Calculated properties

Crystal; Symmetry; Case; Theory; Remark; Total magnetic moment per atom [μB/atom]
CuFePb; P4/nmm, tetragonal; -; SCAN+rVV10; -; 0.89
FeOF; P4₁2₁2, tetragonal; -; HSE06; not the ground state; 1.67
BaVNiP₂; I4̄m2, tetragonal; biaxial ε_∥ = -1%, (001) plane; OFR2; -; 0.21
Fe₃N₂; I4/mmm, tetragonal; -; r2SCAN; -; 1.51